DFT results

titanium orthosilicate (space group F-43m), vanadium at the silicon position, substituted fraction x = 1/4 by r2SCAN => total spin magnetic moment of the cell 0.999 μ_B, largest local spin magnetic moment μ<sub>spin</sub> 0.828 μ_B
pseudo-hollandite TlCr<sub>5</sub>S<sub>8</sub>, neutral vacant chromium site (Va<sub>Cr</sub>) (site 2 of 3), 28-atom host supercell, chemical potentials taken from the elemental phases by OFR2 (remark: not the ground state; doubtful: it includes the strain energy of another functional's geometry) => E<sub>form</sub> 3.2 eV
Y<sub>2</sub>AgZn<sub>4</sub>Al<sub>3</sub> (space group P-4m2) by PBEsol (remark: doubtful) => D(E) averaged from about 0.4 eV below to about 0.4 eV above E<sub>F</sub> 0.390 states/eV per atom
FeRh4Si2 (space group R-3m) by r2SCAN => D(E) averaged from about 0.2 eV below to about 0.2 eV above E<sub>F</sub> 0.297 states/eV per atom, degree of spin polarisation around E<sub>F</sub> -1.36 %, largest local spin magnetic moment μ<sub>spin</sub> 3.317 μ_B
LaPdAuSn<sub>2</sub> (space group P-1), neutral vacant lanthanum site (Va<sub>La</sub>), 30-atom host supercell, chemical potentials taken from the elemental phases by HSE06 (remark: doubtful: it includes the strain energy of another functional's geometry) => E<sub>form</sub> 4.4 eV
Sc<sub>4</sub>PtNi<sub>3</sub> (space group R-3m), (11-20)-oriented surface, d<sub>slab</sub> = 6.7 Å by PBEsol => WF 3.7 eV
Ge<sub>8</sub>S<sub>3</sub>Te<sub>5</sub> (space group Cm), neutral interstitial lithium atom (Li<sub>i</sub>), 32-atom host supercell, chemical potentials taken from the elemental phases by LDA (remark: doubtful: it includes the strain energy of another functional's geometry) => E<sub>form</sub> -0.6 eV
Hf<sub>3</sub>Zr<sub>5</sub>N<sub>8</sub> (space group R-3m), tantalum at the zirconium position (Ta<sub>Zr</sub>) (site 3 of 3), substituted fraction x = 1/10 by r2SCAN+SOC (remark: doubtful: it includes the strain energy of another functional's geometry) => substitution energy 2.0 eV